Computed values

Q: What does SOGGA give for FeN2Zr4 [Cmcm] (ferromagnetic)?
A: The density of states within about 0.4 eV of the Fermi energy is 0.552 states/eV per atom and the spin polarization near EF is -0.07 %.

Q: What does rSCAN give for Pd3Rh2 [R-3m]?
A: The density of states within about 0.2 eV of the Fermi energy is 1.698 states/eV per atom.

Q: What does DFT (PBEsol) give for Li2S2SeSi [Imm2]?
A: The cell volume per atom is 20 Å3/atom.

Task: estimate the MACE-MPA-0 (machine-learned potential) result for Cd3GeO [Pm-3m].
Answer: polycrystalline shear modulus in the Voigt-Reuss-Hill approximation 4.15 GPa, polycrystalline Young's modulus (Hill) 12.26 GPa, elastic tensor component C11 113.3 GPa, elastic tensor component C12 83.15 GPa, elastic tensor component C44 1.03 GPa and VRH Poisson's ratio 0.478

Q: What does HSE06 hybrid DFT give for RbVBr6 [F-43m] (+1.5% uniaxial strain along [001])?
A: The calculated band gap is 1.3 eV.

Task: estimate the DFT (PBEsol) result for Au3CaNi2 [P6/mmm] (same cell size and shape as BaAu3Ni2).
Answer: bulk elastic modulus 94 GPa

Q: What does r2SCAN meta-GGA give for Nb2Co2In [P4/mbm] (+1.5% uniaxial strain along [100])?
A: The cell volume per atom is 15 Å3/atom.

Task: estimate the DFT (PBEsol) result for AsCdGeP [P1].
Answer: E_f -0.1 eV atom⁻¹